Calculated properties

[DFT (r2SCAN)] KPb3Se4 (Pm-3m): formation energy = -0.69 eV per atom
[r2SCAN+D4] tetragonal NbOCl3 (P4_2nm): formation energy = -1.98 eV per atom [measured: NbOCl3 (P42/mnm): formation enthalpy -879.5 kJ/mol (298 K)]